First-principles data

GGA-PBEsol predicts that Ga substituting for In in Cu3In (space group C2/m) (1 in 8) has a ΔE_sub of -0.46 eV. rVV10 gives the point defect P(Te) in CuAlSeTe (space group Cc, No. 9) (1 out of 10) (remark: doubtful: it includes the strain energy of another functional's geometry) a ΔE_sub of 0.31 eV. HSE gives the point defect V(Mo)^0 (next to 4 Se and 2 Te) in ordered W0.5Mo0.5SeTe (space group Pmm2, No. 25) (24-site supercell, all Δμ = 0 relative to the elemental phases) (remark: doubtful: it includes the strain energy of another functional's geometry) a ΔE_f of 5.16 eV. HSE gives Ta substituting for Cu in L12 PdCu3 (space group Pm-3m) (1 in 24) a density of states within about 0.4 eV of the Fermi energy of 0.203 states/eV per atom. PBEsol+SOC gives a (10-10)-oriented Nb2Co3Sn surface (space group P6_3/mmc, No. 194) (4.3-Å-thick slab) (remark: doubtful: it includes the strain energy of another functional's geometry) a surface formation energy of 2.87 J m-2. N12 gives CoPd2Al3 (space group P4/mmm, No. 123) a magnetic moment per atom of 0.06 μB per atom. HISS+SOC predicts that a (11-20)-oriented PbVAsO6 surface (space group P312, No. 149) (10.0-Å-thick slab) has a calculated bandgap energy of 3.42 eV. rMS-RPBEl predicts that the point defect H(i)^0 in Ti2Ir9Ni (space group P4/mmm, No. 123) (supercell size: 48 atoms) has a density of states within about 0.4 eV of the Fermi energy of 0.894 states/eV per atom. PET-OMat-S (machine-learned potential) gives Ga2SiS (space group I-42d, No. 122) an average volume per atom of 22.3 A^3/atom. vdW-DF-C09 predicts that the point defect Cu(In) in In2S3 (space group R-3c, No. 167) (1 out of 12) has a total magnetic moment per cell of 0.042 μ_B and a maximum local spin moment of 0.010 μ_B. GGA-PBEsol predicts that the point defect V(Sc)^0 (site 2 of 2) in Y2Sc2GaN5 (space group R3m, No. 160) (30-site supercell, all Δμ = 0 relative to the elemental phases) has a ΔE_f of 9.83 eV. r²SCAN predicts that Ti8Al2C3NO2 (space group Cm, No. 8) has a density of states within about 0.4 eV of the Fermi energy of 0.297 states/eV per atom and a ΔH_mix relative to Ti4AlC2O (P-6m2) and Ti4AlN2O (P-6m2) of -15.55 meV/atom.